DFT results

Pb4 S1 Se3 in Pm-3m | WC (remark: doubtful: it includes the strain energy of another functional's geometry) | alloy formation enthalpy from the Fm-3m parent compounds PbSe and PbS 9.504 meV atom⁻¹
Pb4 S3 Se1 in Pm-3m | WC (remark: doubtful: it includes the strain energy of another functional's geometry) | alloy formation enthalpy from the Fm-3m parent compounds PbSe and PbS 10.31 meV atom⁻¹